Computed values

hydroxylated α-Al$_2$O$_3$(0001) (15.3 bridging OH nm⁻²), reaction O-H* + In(NMe2)3 → O-In(NMe2)2* + HNMe2 (first ligand exchange), 1.37 nm² cell | r²SCAN+rVV10 | TS bond length of the new H-N bond: 1.33 angstrom | TS bond length of the new In-O bond: 2.44 angstrom | TS bond length of the scissile O-H bond: 1.19 angstrom | TS bond length of the scissile In-N bond: 2.21 angstrom | saddle-point imaginary-mode frequency (lower bound): 915 cm^-1
OH/H-terminated Si(100)-(2×1) (one of each per dimer, all OH on the same side of the dimer row), reaction O-H* + O-Ti(NMe2)3* → (O)2Ti(NMe2)2* + HNMe2 (later ligand exchange; following O-H* + Ti(NMe2)4 → O-Ti(NMe2)3* + HNMe2; the grafted Ti is bonded to one O of the surface), 1.18 nm² cell | r²SCAN+rVV10 (remark: the saddle covers only part of the step) | TS bond length of the new H-N bond: 1.08 angstrom | TS bond length of the new Ti-O bond: 3.08 angstrom | TS bond length of the scissile O-H bond: 1.54 angstrom | TS bond length of the scissile Ti-N bond: 2.13 angstrom
(0001) face of β-Si$_3$N$_4$ bearing 6.0 NH$_2$ and 6.0 NH per 100 Å², reaction N-H* + W(NtBu)2(NMe2)2 → N-W(NtBu)(NHtBu)(NMe2)2* (addition across a double bond), 1.50 nm² cell | r²SCAN+rVV10 | TS bond length of the new H-N bond: 1.28 angstrom | TS bond length of the new W-N bond: 2.38 angstrom | TS bond length of the scissile N-H bond: 1.33 angstrom | saddle-point imaginary-mode frequency (lower bound): 1447 cm^-1
Nb(110) clean surface, reaction N2H4 → NHNH2* + H* (dissociative adsorption), 1.23 nm² cell | r²SCAN+rVV10 | TS bond length of the H–N bond that is cleaved: 1.27 angstrom | lower bound on the imaginary mode frequency at the first-order saddle point: 1162 cm^-1
hydroxylated hexagonal-phase La$_2$O$_3$ (0001) (OH coverage = 10.0 nm⁻²), reaction O-H* + O-Zr(C5H5)(NMe2)2* → (O)2Zr(C5H5)(NMe2)* + HNMe2 (later ligand exchange; following O-H* + ZrCp(NMe2)3 → O-Zr(C5H5)(NMe2)2* + HNMe2; the grafted Zr is bonded to one O and one OH of the surface), 1.20 nm² cell | r²SCAN+rVV10 (remark: other bonds change too) | transition-state interatomic distance of the H–N bond made in the reaction: 1.27 angstrom | transition-state interatomic distance of the Zr–O bond made in the reaction: 2.91 angstrom | TS bond length of the O–H bond that is cleaved: 1.25 angstrom | TS bond length of the Zr–N bond that is cleaved: 2.37 angstrom | lower bound on the imaginary mode frequency at the first-order saddle point: 938 cm^-1